Simulation summary

With PBEsol, we obtain for alpha-Sn (Fd-3m) (-3% uniaxial strain along [110], other dimensions held) a calculated band gap of 0.0 eV. Measurements on unstrained Sn (α, Fd-3m) find a band gap of 0.0 eV (300 K).
With HLE17, we obtain for Na2H2Cl3F (Pm) a calculated band gap of 6.5 eV.
Calculations on SnTaSSe3 (P3m1) with HSE06 yield a calculated band gap of 0.0 eV.
Calculations on Ba2SrZr3O9 (P63/mmc) with N12-SX yield a calculated band gap of 4.9 eV.
Calculations on ZnAl (R-3m) with HSE06 yield a calculated band gap of 0.0 eV.
Calculations on Rh2Ir2Fe (Cm) with BLYP (remark: not the ground state) yield a calculated band gap of 0.0 eV.
Calculations on Mg2GeO4 (magnesium orthogermanate) (I-42m) with evGW0@r2SCAN yield a calculated band gap of 6.7 eV. In the lab, Mg2GeO4 (spinel, Fd-3m) shows an optical gap of 5.1 eV (film, spectroscopic ellipsometry).
With HSE06, we obtain for In2CuAsTe2 (I-4m2) a calculated band gap of 0.6 eV.
With r²SCAN, we obtain for NiTaSi4 (R-3m) a calculated band gap of 0.0 eV.
Calculations on MnNi3Ga2 (P-3m1) (+1.5% biaxial strain in the (0001) plane) with MS-PBEl yield a calculated band gap of 0.0 eV.
Calculations on ZnAgNi2 (Fm-3m) (at 16 GPa) with WC yield a calculated band gap of 0.0 eV.
Calculations on PbSi3CGe3 (Pmm2) with SCAN yield a calculated band gap of 0.0 eV.